Calculated properties

When SF6 on a chlorinated rutile TiO2(110) slab with 2.6 terminal and 2.6 bridging Cl per square nanometre (molecularly adsorbed at 0.87 per nm²) is calculated with r2SCAN+rVV10, the deformation energy of the surface is 0.02 eV, the molecular deformation energy on adsorption is 0.03 eV, the interaction energy of adsorbate and substrate frozen in their adsorbed geometries is -0.55 eV and the E_ads,nl (nonlocal dispersion part of the adsorption energy) is -0.36 eV.

When an In atom (bonded to 5 O; 3.55 Å from the defect) at interstitial H (charge +1; as a hydroxyl; nearest metals Zn at 2.3 Å, Zn at 2.3 Å, In at 2.6 Å, In at 2.9 Å and In at 3.0 Å) in amorphous InGaZnO_x (In/Ga/Zn molar ratio 3/1/2) is calculated with HSE06 on r2SCAN geometries (remark: such values missed their lab check, which had only other elements; a learned potential made the glass; the sign means little, as η is near 1), the ¹¹⁵In NQCC (C_Q) is 295 MHz.

When WAl4 (Cm) (r2SCAN structure, axes c < a < b) is calculated with r2SCAN with spin–orbit coupling, the average Fermi velocity is 3.66 ×10⁵ m/s.

When the TSD with Burgers vector 1c in AlN (#186) (Burgers vector [0001], line along [0001], core structure: double 6 ring, with bonds between like atoms, dipole array with cores 19 Å apart) is calculated with HSE06 on r2SCAN geometries (remark: the same calculation in r2SCAN missed its lab check), the core energy relative to the lowest-energy core structure in r2SCAN is 0.242 eV/Å.

When the C_{O}-V_{O} complex in ordered Hf0.5Zr0.5O2 (#7) (polar orthorhombic structure, (001) planes alternately Hf and Zr, total charge +2, occupying the O positions bonded to 2 Hf (d = 2.04–2.14 Å) plus 1 Zr (d = 2.17 Å) and to 2 Zr (d = 2.03–2.16 Å) plus 1 Hf (d = 2.13 Å)) is calculated with r2SCAN meta-GGA (remark: such values missed their lab check), the defect-induced change in the 1s binding energy of one oxygen atom 2.0 Å from the center of the defect (initial-state model, relative to the perfect crystal) is 1.86 eV, the defect-induced change in the 1s binding energy of one oxygen atom 2.4 Å from the center of the defect (initial-state model, relative to the perfect crystal) is 0.44 eV, the defect-induced change in the 1s binding energy of one oxygen atom 3.1 Å from the center of the defect (initial-state model, relative to the perfect crystal) is 0.16 eV, the defect-induced change in the 1s binding energy of one oxygen atom 3.2 Å from the center of the defect (initial-state model, relative to the perfect crystal) is 0.79 eV, the initial-state O 1s ΔBE referenced to the defect-free host (1 atom, distance to defect center 3.3 Å, algebraic minimum over 2 nonequivalent sites at that distance) is 0.52 eV and the O 1s BE shift vs. defect-free bulk in the initial-state approximation (single atom 3.3 Å from the defect centre, higher-valued of 2 environments at this distance) is 0.58 eV.

We ran scalar-relativistic r2SCAN on a free pair of neutral fluorine and zirconium atoms (lowest-lying electronic state obtained) and found that its energy of the HOMO with the atoms 0.15 Å apart is -2.89 eV, its energy of the HOMO with the atoms 0.2 Å apart is -5.07 eV, its energy of the HOMO with the atoms 0.25 Å apart is -4.23 eV, its energy of the HOMO with the atoms 0.3 Å apart is -5.24 eV, its energy of the HOMO with the atoms 0.35 Å apart is -5.28 eV and its energy of the HOMO with the atoms 0.4 Å apart is -5.02 eV.

When a free pair of neutral antimony and lutetium atoms (for the lowest-energy unrestricted determinant found) is calculated with scalar-relativistic r2SCAN, the expectation value of S² at a separation of 0.4 Å is 0.00, the expectation value of S² at a separation of 0.45 Å is 0.00, the expectation value of S² at a separation of 0.5 Å is 2.01, the expectation value of S² at a separation of 0.6 Å is 2.02, the expectation value of S² at a separation of 0.7 Å is 2.01 and the expectation value of S² at a separation of 0.8 Å is 2.01.

We ran ωB97M-V//ωB97X-D3(BJ) on gaseous InFI2 (name: fluorodiiodoindium) (remark: not checked against measurements) and found that its IE_v is 10.02 eV, its adiabatic ionisation potential (AIP) is 9.78 eV and its adiabatic electron affinity is 2.42 eV.

We ran r2SCAN with HSE06 band edges on the point defect Ti_{i} in α-Ga2O3 (#167) (remark: a lower state may be missing; the guest may have taken a host atom's site; an unsure finite-size correction; a charge may not be stable) and found that its zero-phonon line for hole capture in charge state +3 is 3.56 eV, its reorganisation energy λ for hole capture by a centre of charge +3 is 1.70 eV and its luminescence band width at room temperature for capture of a hole by the defect with charge +3 is 0.79 eV.

We ran rev-vdW-DF2 on the reaction Al(CH3CH(CH2)CH3)(EtCp)* → Al(CH3CH(CH2)CH3)* + (EtCp)* on Al/Ir-terminated IrAl(110) and found that its breaking Al-C bond distance at the TS is 2.50 Å, its ν_imag of the transition state (magnitude, slab frozen) is 119 cm⁻¹, its net Bader charge of the adsorbate at the transition state is 0.67 e and its E_ZPE(TS) − E_ZPE(IS) is -0.01 eV.

When an ordered monolayer of the amine C6H7N (R-NH2 → RNH2*, R = phenyl) on (110) face of bare tungsten (packing density 4.72 molecules/nm², 2 per supercell) is calculated with BEEF-vdW on rev-vdW-DF2 geometries (remark: this kind of calculation missed its lab check; such changes were mostly too negative), the work function shift ΔΦ on coating is -2.43 eV.

We ran r2SCAN+rVV10 on fluorinated monoclinic ZrO2(001) at 7.5 bridging F per square nanometre, following adsorption of 3.7 HF per square nanometre (in-plane supercell area: 1.07 nm2) and found that its mean QTAIM (Bader) atomic charge in the starting surface, surface Zr subsequently bonded to 1 added F is 2.69 e, its mean Bader charge of surface Zr bonded to 1 added F, after modification is 2.77 e, its mean interatomic distance prior to modification along the retained back-bonds to F and O neighbours, for surface Zr later bound to 1 newly introduced F is 2.087 Å and its mean interatomic distance along the retained back-bonds between surface Zr bound to 1 newly introduced F and its F and O neighbours, following modification is 2.168 Å.

When the reaction O-H* + AlMe2(OiPr) → O-AlMe2* + iPrOH (AlMe2(OiPr) = isopropoxodimethylaluminium) at a full inhibitor layer of aniline (bound by aniline + OH* → C6H6N* + H2O; 4.5 per nm²) on OH-terminated amorphous Al2O3 (7.2 OH nm⁻²) (1.11 nm² surface unit cell, gas-phase pressure of 10 Pa) is calculated with transition-state theory on r2SCAN+rVV10 (remark: not checked against measurements; a higher saddle may lie on the way; one patch of a glass that a learned potential made; the slab has a lower form; with estimated vibrations), the lg(r_net / s⁻¹) per site, competing pathways excluded, T = 150 °C is -31.0, the lg(r_net / s⁻¹) per site, competing pathways excluded, T = 250 °C is -25.6 and the lg(r_net / s⁻¹) per site, competing pathways excluded, T = 350 °C is -21.9.

We ran r2SCAN-D4//ωB97X-D3(BJ) on the gas-phase electron-impact dissociative ionization YCl3(CO) + e⁻ → Cl⁺ + YCl2(CO) + 2e⁻ (remark: not checked against measurements) and found that its thermochemical threshold at 0 K is 17.88 eV.

We ran PBEsol (partly with r2SCAN force constants) + T-matrix and Boltzmann transport on the point defect Pt_{Ge} in zinc-blende Ge0.5Si0.5 (#216) (ordered cell, neutral defect density 1e20 cm⁻³) (remark: the same calculation in r2SCAN missed its lab check; rough, as its electronic state depends on the k-points; the real, disordered material conducts heat much less well; rough, as an atom is too loosely held to be harmonic; the force constants are rough) and found that its κ_L at 200 K is 19.7 W/m·K, its κ_L at 400 K is 16.1 W/m·K and its κ_L at 600 K is 13.5 W/m·K.

We ran r2SCAN meta-GGA on an O atom (bonded to 4 Zn; 3.11 Å from the defect) at an O vacancy (charge 0; the missing O was bonded to 1 In and 3 Zn; nearest metals Zn at 1.7 Å, Zn at 1.8 Å, Zn at 2.1 Å, In at 2.2 Å and Zn at 2.9 Å) in amorphous In-Zn oxide (In:Zn = 1:5) (remark: such values missed their lab check; a learned potential made the glass; it may ionize in a larger cell) and found that its ¹⁷O quadrupole coupling C_Q (eQV_zz/h) is 2.55 MHz and its η_Q is 0.79.

We ran HSE06 ΔSCF on r2SCAN+rVV10 geometries on an O atom (bonded to Mo, and to Ge of the surface) of intact adsorbed MoO2Cl2 on clean Ge(100)-p(2×2) with buckled dimers (coverage = 0.78/nm2) (remark: not checked against measurements; less sure, as electrons probably drifted into a level that the hole pulls down) and found that its ΔE_B(O 1s) relative to Mo-bonded O in MoO2Cl2 gas is -2.91 eV.

We ran transition-state theory on rev-vdW-DF2//r2SCAN+rVV10 on the reaction O-H* + Hf(NEtMe)4 → O-Hf(NEtMe)3* + HNEtMe (Hf(NEtMe)4 = tetrakis(ethylmethylamido)hafnium) on dried a-SiO2 with strained, exposed Si sites and 1.4 free OH/nm² (1.45 nm² surface unit cell, gas-phase pressure of 10 Pa) (remark: this method missed its lab check on sticking probabilities; no saddle was found; one patch of a glass that a learned potential made; the path is probably at a poor site; the slab has a lower form; with estimated vibrations) and found that its lg(r_net / s⁻¹) per site, competing pathways excluded, T = 150 °C is -2.4, its lg(r_net / s⁻¹) per site, competing pathways excluded, T = 250 °C is 0.7, its lg(r_net / s⁻¹) per site, competing pathways excluded, T = 350 °C is 2.8 and its lg(r_net / s⁻¹) per site, competing pathways excluded, T = 450 °C is 3.8.

When the reaction C (second layer) + Si (top layer) → C (top layer) + Si (second layer) (direct exchange between the top two layers; the two bonded atoms swap places directly, with no adatom or vacancy to help) on clean Si(001)-2×1, strained by −3.0% in its plane (2.22 nm² cell) is calculated with transition-state theory on r2SCAN+rVV10 (remark: not checked against measurements; a bare dimer is flat rather than buckled in some state), the log10 of k in 1/s for the activated step at a temperature of 400 °C is -6.8, the log10 of k in 1/s for the activated step at a temperature of 600 °C is -2.2, the log10 of k in 1/s for the activated step at a temperature of 800 °C is 0.7 and the log10 of k in 1/s for the activated step at a temperature of 1000 °C is 2.7.

We ran r2SCAN+rVV10 on an MFM capacitor at 0 V (ferroelectric: tetragonal P4mm BaTiO3 (001), both electrodes: Cr (001)) (16 cation planes thick, ending in TiO2 below and BaO above, bcc Cr strained to fit the film, single domain, polarized away from the top interface, at the interface that the polarization points toward) (remark: not checked against measurements; an interface reacted) and found that its interfacial O–Cr contact density (O in the film, Cr in the electrode) is 12.7 per nm², its d_min(O_film–Cr_electrode) is 1.88 Å, its ⟨d⟩ of O(film)–Cr(electrode) contacts is 1.88 Å, its interfacial Ti–Cr contact density (Ti in the film, Cr in the electrode) is 31.8 per nm², its d_min(Ti_film–Cr_electrode) is 2.68 Å and its ⟨d⟩ of Ti(film)–Cr(electrode) contacts is 2.76 Å.

When cubic rocksalt (B1) Ga0.75Sc0.25N with 2.08% lanthanum substitution on the cation sublattice (unstressed, disorder represented by a single Ga35Sc12LaN48 quasirandom cell) is calculated with DFT (PBEsol) (remark: not checked against measurements), the unit-cell edge length a is 4.324 Å.

When the gas-phase reaction cyclo[CH2CHCHCH2CHCHCHCH] → cyclo[CCCH2CHCHCH2CHCH] + H2 is calculated with ωB97M-V//PBE0-D3(BJ) (remark: not checked against measurements), the Δ_rH(298 K) is 228.1 kJ/mol.

When a free-standing 0.48 nm diameter [2-1-10] nanowire of MoP (P-6m2) (4 atoms per repeat, as Mo2P2) is calculated with RPBE on rescaled r2SCAN geometries (remark: this method missed its lab check on elements' work functions), the Φ is 4.32 eV.

When slip by 1/2[1-10] on (111) in CoSi2 (Fm-3m) (between atomic planes 1.57 Å apart, under 2% tensile biaxial strain in the plane) is calculated with PBEsol on r2SCAN geometries (remark: not checked against measurements), the γ_usf, relaxed parallel as well as perpendicular to the slip plane is 1287 mJ/m².

We ran r2SCAN meta-GGA on an O atom (bonded to 2 Ga and 1 Zn; 2.67 Å from the defect) at interstitial H (charge +1; as a hydroxyl; nearest metals In at 2.6 Å, In at 2.6 Å, Ga at 2.8 Å, Zn at 3.4 Å and In at 3.5 Å) in InGaZnO4 in a low-density amorphous state at 4.75 g/cm³ (remark: such values missed their lab check; a learned potential made the glass) and found that its ¹⁷O quadrupole coupling C_Q (eQV_zz/h) is 5.17 MHz and its η_Q is 0.29.

When the point defect V_{W} in W5Si3 (#140) (site of multiplicity 16 and site symmetry m..) is calculated with RPBE + dilute-defect thermodynamics with r2SCAN vibrations (remark: the same calculation in r2SCAN missed its lab check on diffusion in compounds), the base-10 logarithm of the equilibrium number of defects per lattice site at 400 °C in the stoichiometric compound is -9.2, the log₁₀ of the thermal-equilibrium defect concentration per lattice site at 400 °C for an 0.2 at.% Si excess is -7.9 and the log₁₀ of the thermal-equilibrium defect concentration per lattice site at 400 °C for an 0.2 at.% W excess is -9.7.

When the reaction H2O(g) → O(surface) + H2(g) on initially unpassivated rhodium (100) surface with oxygen adsorbed to an areal density of 27.9 atoms/nm² (in-plane supercell area: 1.15 nm2) is calculated with rev-vdW-DF2//r2SCAN+rVV10 (remark: r2SCAN+rVV10 missed its lab check; a rebuilt layer, which a real surface needn't reach), the mean reaction energy between zero coverage and this coverage is 0.99 eV.

When the reaction N-H* + Hf(MeCp)2Me2 → N-Hf(MeCp)2Me* + CH4 (Hf(MeCp)2Me2 = dimethylbis(methylcyclopentadienyl)hafnium) on a-Si3N4 with 4.3 NH2/nm² and 4.3 NH/nm² (2.33 nm² surface unit cell, gas-phase pressure of 10 Pa) is calculated with transition-state theory on rev-vdW-DF2//r2SCAN+rVV10 (remark: not checked against measurements; its edge-sharing tetrahedra may be unusually reactive; one patch of a glass that a learned potential made; the slab has a lower form), the Arrhenius activation energy of the gaseous product's desorption step, 250 °C is 0.07 eV and the 250 °C desorption rate constant of the gaseous product, as log10(k/s⁻¹) is 12.8.

We ran PBEsol on HSE06 geometries on the point defect N_{O} in MgO (#225) (charge +1, spin 1, about D3d symmetry, nucleus: Mg with 5 O at 2.01 to 2.10 Å and 1 N at 2.22 Å, 2.22 Å from the atom with the most spin, mean of 6 alike) (remark: the isotropic part lacks core polarization) and found that its ²⁵Mg isotropic hyperfine coupling constant is 1.48 MHz and its dipolar hyperfine constant b(²⁵Mg) with A∥ = a + 2b is -0.47 MHz.

We ran B2GP-PLYP-D3(BJ)//ωB97X-D3(BJ) on the gas-phase dissociative ionization e⁻ + WF5(SH) → WF4(SH)⁺ + F + 2 e⁻ (remark: not checked against measurements) and found that its thermochemical threshold at 0 K is 12.95 eV.

When the reaction [C6H6N]* + TaCl5 → Cl* + [C6H6N]TaCl4 at a full inhibitor layer of aniline (bound by aniline → C6H6N* + ½ H2; 5.4 per nm²), less one molecule per cell, on bare copper(111) (1.48 nm² surface unit cell, gas-phase pressure of 10 Pa) is calculated with transition-state theory on rev-vdW-DF2//r2SCAN+rVV10 (remark: not checked against measurements; a higher saddle may lie on the way; a lower path may exist; an unconfirmed saddle; with estimated vibrations), the lg(r_net / s⁻¹) per site, competing pathways excluded, T = 250 °C is -20.5, the lg(r_net / s⁻¹) per site, competing pathways excluded, T = 400 °C is -16.0 and the lg(r_net / s⁻¹) per site, competing pathways excluded, T = 550 °C is -13.1.

When the reaction CH3NH2* → CH3NH* + H* on Si-terminated hexagonal MoSi2(10-11) is calculated with harmonic transition-state theory on r2SCAN+rVV10//rev-vdW-DF2 (remark: the same calculation in rev-vdW-DF2 missed its lab check on barriers), the 200 °C forward rate constant, log10(k/s⁻¹) is 4.6, the 300 °C forward rate constant, log10(k/s⁻¹) is 6.1, the 400 °C forward rate constant, log10(k/s⁻¹) is 7.1, the log10 of the reverse reaction rate per site in s⁻¹ at unit coverages and 300 °C is -0.2 and the log10 γ at 300 °C, γ = reaction probability per gas-surface collision is 0.0.